DFT results

r2SCAN+rVV10 gives La2WO6 [Pbca] a net moment of 0.00 μB/atom.